Computed values

| Crystal | Space group | Functional | Result |
|---|---|---|---|
| C18H34N4NiO14 | P-1 | r2SCAN+rVV10 shifted to the HSE06 gap | index of refraction at 17° to the a-axis for a wavelength of 589 nm 1.49; refractive index at 589 nm at 15° to the c axis 1.69; refractive index n at 12° from [010] (λ = 589 nm) 1.80 |
| monoclinic PaCsOBr4 | C2/m | r2SCAN+rVV10 shifted to the HSE06 gap | refractive index n_b at 589 nm 1.85; n(589 nm) nearly ⊥ bc 1.96; refractive index at 589 nm at 9° to the c axis 2.00 |
| monoclinic HfAgGeO5 | C2/c | r2SCAN shifted to the HSE06 gap | refractive index at 589 nm at 4° to the c axis 2.20; index of refraction at 33° to the a-axis for a wavelength of 589 nm 2.60; refractive index n at 27° from [010] (λ = 589 nm) 2.69 |
| rhombohedral MoSc3O6 | R-3 | r2SCAN+U shifted to the HSE06 gap | refractive index at 589 nm (E ⊥ c) 2.20; RI at 589 nm (along c) 2.22 |
| AgBi2RhO6 | R3 | r2SCAN shifted to the HSE06 gap | refractive index at 589 nm (E ⊥ c) 2.00; RI at 589 nm (along c) 2.44 |
| monoclinic CdCu2Te3O8Cl2 | P2/c | r2SCAN+rVV10 shifted to the HSE06 gap | refractive index n_b at 589 nm 1.96; refractive index at 589 nm at 12° to the c axis 2.02; index of refraction at 23° to the a-axis for a wavelength of 589 nm 2.10 |
| monoclinic RhAsP | P21 | r2SCAN shifted to the HSE06 gap | refractive index n_b at 589 nm 4.51; index of refraction at 12° to the a-axis for a wavelength of 589 nm 4.74; refractive index at 589 nm at 36° to the c axis 5.25 |
| rhombohedral As2TeSe2 | R3m | r2SCAN+rVV10 shifted to the HSE06 gap | refractive index at 589 nm (E ⊥ c) 5.84; RI at 589 nm (along c) 7.25 |